Simulation summary

According to ωB97X-D3(BJ), gaseous Zr(NMe2)3(OSiH3)⁺ (doublet, cation of: tris(dimethylamido)(siloxo)zirconium) has a maximum Hirshfeld spin population (α − β) of one N(CH₃)₂ fragment of 0.92 and a Hirshfeld spin population on the siloxo ligand of 0.00.